Simulation summary

With PBEsol, we obtain for RePt2Ni [P4/mmm] a wavenumber of the lowest-lying optical phonon at the Brillouin zone centre (negative if imaginary) of 96.89 cm-1.
Calculations on Ag3Zn3Ge2 [Pmm2] (+2.4% biaxial strain parallel to (001), zero out-of-plane strain) with PBE+D3 yield a DOS near E_F (about ±0.2 eV) of 0.350 states/eV per atom.
Experiment gives InSn (phase not stated) a band gap of 0 eV (a metal, no gap). Calculations on InSn [Pm-3m] with r²SCAN yield a calculated band gap E_g of 0.00 eV.
With HSE06@PBE, we obtain for In3AlN4 [C2/m] a calculated band gap E_g of 1.62 eV.
Measurements on unstrained CdGa2S4 (defect chalcopyrite, I-4) find a band gap of 3.44 eV (298 K). With HSE06@PBE, we obtain for cadmium thiogallate (CdGa2S4) (-1.5% axial strain in the [100] direction) a calculated band gap E_g of 3.14 eV.
Measurements on NiCl2 (CdCl2 type, R-3m) find an ordered moment of 2.11 μB (for Ni). Calculations on NiCl2 [P-3m1] with rev-vdW-DF2 yield a shear modulus (VRH average) of 16.96 GPa, a Hill-averaged Young's modulus of 43.20 GPa, a highest spin magnetic moment among all atomic sites of 1.422 Bohr magnetons, a relative total energy (R-3m phase taken as zero) of -0.53 meV atom⁻¹ and a polycrystalline Poisson's ratio ν (Hill average) of 0.274.
With LDA, we obtain for YCu2InO4 [C2/m] a cell volume per atom of 14.1 Å³/atom.
Calculations on GeSiC2 [R3m] with RPBE yield a cell volume per atom of 12.2 Å³/atom.
With PBEsol, we obtain for K2TaNbO6 [Pm] a ΔE_f of -2.67 eV/atom.
Calculations on VWN2 [Imm2] (-2% axial strain in the [100] direction) with r²SCAN yield a cell volume per atom of 9.3 Å³/atom.
Calculations on Cr2SeTe [P4mm] with MS2 yield a calculated band gap E_g of 0.00 eV.
With r²SCAN, we obtain for CaVBO4 [Ccc2] a highest spin magnetic moment among all atomic sites of 1.860 Bohr magnetons.